Q: What does hybrid DFT (HSE06) give for a Sn-for-Ga substitution paired with a Ga-site vacancy in wurtzite GaN (P63mc) (charge -1, spin 1/2, about C1 symmetry, nucleus: Ga with 4 N at 1.95 Å, 3.48 Å from the atom with the most spin)?
A: The ⁶⁹Ga quadrupole coupling constant is 2.14 MHz, the ηQ is 0.63, the atomic spin population (Voronoi partitioning) is -0.001 electrons and the local p-channel spin population (PAW-sphere projection) is -0.001 electrons.